crystal, case, functional, remark, "Hf 4f7/2 binding energy (referenced to the vacuum level of the adsorbate-free surface, calibrated to one measured line) [eV]"
bare monoclinic HfO2(001), "surface Hf atom (bonded to 5 O, and to S of the adsorbate; 0.8 Å below the adsorbate-free surface's top heavy atom) beside intact adsorbed H2S, coverage 0.95 per nm²", r2SCAN ΔSCF on r2SCAN+rVV10 geometries, "its lab check passed, but had no case like this; the surface is metastable, as it has a lower form; its calibration, in a metal, may not carry over; at best metastable, as a reacted form is lower; less sure for a transition metal in a compound", 22.10